{"formula": "α-aluminum(III) oxide", "sg": "R-3c, No. 167", "case": "(Zn_Al–H_i) defect complex, charge +1, spin 1/2, about C1 symmetry, nucleus: Al with 6 O at 1.82 to 1.98 Å, 1.89 Å from the atom with the most spin", "xc": "HSE06", "e²qQ/h of ²⁷Al [MHz]": -2.51, "EFG asymmetry parameter η": 0.12, "N↑ − N↓ in the atom's Voronoi cell [electrons]": -0.008, "PAW-sphere s spin population of the atom [electrons]": -0.003, "l = 1 component of the spin population in the atom's PAW sphere [electrons]": -0.005, "integrated d spin density inside the atomic PAW sphere [electrons]": -0.002}
{"formula": "wurtzite aluminium nitride", "case": "(Ca_Al–Mg_Al) defect complex, charge +1, spin 3/2, about Cs symmetry, nucleus: Al with 4 N at 1.86 to 1.91 Å, 3.91 Å from the atom with the most spin, mean of 2 alike", "xc": "r2SCAN on HSE06 geometries", "remark": "a state with opposed spins is lower; the ground state is unsure", "e²qQ/h of ²⁷Al [MHz]": 5.89, "N↑ − N↓ in the atom's Voronoi cell [electrons]": -0.006}
{"formula": "zirconium(IV) silicate", "sg": "I4_1/amd, No. 141", "case": "Al_Si center, charge 0, spin 1/2, about Cs symmetry, nucleus: Al with 4 O at 1.70 to 1.82 Å, part of the defect, 1.82 Å from the atom with the most spin", "xc": "HSE06", "remark": "a lower, rearranged state exists; the sign means little, as η is near 1", "e²qQ/h of ²⁷Al [MHz]": 13.5, "EFG asymmetry parameter η": 0.95}
{"formula": "monoclinic zirconium(IV) oxide", "case": "(Al_Zr–N_O) defect complex, charge +1, spin 1/2, on the O site with 3 Zr at a mean 2.09 Å, about C1 symmetry, nucleus: Al with 4 O at 1.79 to 2.08 Å and 1 N at 1.93 Å, part of the defect, 1.93 Å from the atom with the most spin", "xc": "r2SCAN on HSE06 geometries", "remark": "this charge is never the stable one", "e²qQ/h of ²⁷Al [MHz]": -6.96, "N↑ − N↓ in the atom's Voronoi cell [electrons]": -0.004}
{"formula": "wurtzite GaN", "sg": "P63mc", "case": "Al on Ga's site next to Li on Ga's site, charge -1, spin 1/2, about C1 symmetry, nucleus: Al with 4 N at 1.83 to 1.92 Å, part of the defect, 3.87 Å from the atom with the most spin", "xc": "DD-PBE0 on HSE06 geometries", "e²qQ/h of ²⁷Al [MHz]": -6.25, "N↑ − N↓ in the atom's Voronoi cell [electrons]": -0.001}
{"formula": "cubic yttrium sesquioxide", "case": "(Al_Y–Al_Y) defect complex, charge -1, spin 1/2, on the Y site with 6 O at a mean 2.28 Å and the Y site with 6 O at a mean 2.28 Å, about C1 symmetry, nucleus: Al with 4 O at 1.82 to 1.86 Å, part of the defect, 3.26 Å from the atom with the most spin", "xc": "r2SCAN on HSE06 geometries", "e²qQ/h of ²⁷Al [MHz]": 13.4, "N↑ − N↓ in the atom's Voronoi cell [electrons]": 0.007}
{"formula": "HfZrO4", "sg": "Pc", "case": "Al on Zr's site next to interstitial H, polar orthorhombic phase, Hf and Zr in alternate (001) planes, charge -1, spin 1/2, about C1 symmetry, nucleus: Al with 6 O at 1.88 to 2.04 Å, part of the defect, 3.91 Å from the atom with the most spin", "xc": "r2SCAN on HSE06 geometries", "remark": "this charge is never the stable one", "e²qQ/h of ²⁷Al [MHz]": 3.04, "N↑ − N↓ in the atom's Voronoi cell [electrons]": 0.000}
{"formula": "3C-carborundum", "sg": "F-43m, No. 216", "case": "(Al_Si–Al_Si) defect complex, 3C polytype, charge -1, spin 1/2, about C2v symmetry, nucleus: Al with 4 C at 1.96 to 2.01 Å, part of the defect, 2.01 Å from the atom with the most spin, mean of 2 alike", "xc": "PBEsol on HSE06 geometries", "e²qQ/h of ²⁷Al [MHz]": 6.85, "N↑ − N↓ in the atom's Voronoi cell [electrons]": 0.027}
{"formula": "h-boron nitride", "sg": "P6_3/mmc, No. 194", "case": "(Al_B–B_N) defect complex, at the measured lattice, charge +3, spin 1/2, about Cs symmetry, nucleus: Al with 3 N at 1.98 to 1.99 Å and 1 B at 2.13 Å, part of the defect, 2.13 Å from the atom with the most spin", "xc": "PBEsol on HSE06 geometries", "e²qQ/h of ²⁷Al [MHz]": 10.2, "N↑ − N↓ in the atom's Voronoi cell [electrons]": 0.112}
{"formula": "A-type lanthanum sesquioxide", "case": "(Al_La–Y_La) defect complex, charge +1, spin 1/2, about C1 symmetry, nucleus: Al with 4 O at 1.80 to 1.81 Å, part of the defect, 3.58 Å from the atom with the most spin", "xc": "HSE06", "remark": "a lower, rearranged state exists", "e²qQ/h of ²⁷Al [MHz]": 8.41, "EFG asymmetry parameter η": 0.17, "N↑ − N↓ in the atom's Voronoi cell [electrons]": -0.001}